Computed values

formula & symmetry & functional & result \\
\hline
CuAu-I AlGaAs2 & - & r²SCAN & fixed-lattice el-ph contribution to dE_g/dT at 300 K -0.31 meV/K; electron-phonon zero-point renormalization of the band gap (fixed lattice) -51 meV; constant-volume vibrational band-gap renormalisation at 300 K -117 meV \\
CuY3GeSe7 & P6_3 & r²SCAN & slope of E_g(T) at T = 300 K -0.68 meV/K; zero-point renormalization of the band gap -104 meV; total bandgap shift (zero-point + thermal) at 300 K -249 meV; band gap shift ΔE_g at 300 K relative to 0 K -145 meV; mean ε_∞ 8.40 \\